formula; symmetry; functional; calculated minimum direct energy gap [eV]; calculated band gap including spin-orbit coupling [eV]; calculated density [g/cc]; energy above the convex hull of competing phases [meV per atom]
LaAs3O6; P4332, No. 212; hybrid DFT (HSE06); 4.62; 4.60; 4.46; 135